DFT results

| Crystal | Space group | System | Method | Remark | Nb local moment for q = -1 (PAW sphere) [μ_B] |
|---|---|---|---|---|---|
| monoclinic BiSbTe₃ | P2/m | point defect Nb_Bi, ordered phase of the alloy | r²SCAN+rVV10 | the spin is unsure | 1.76 |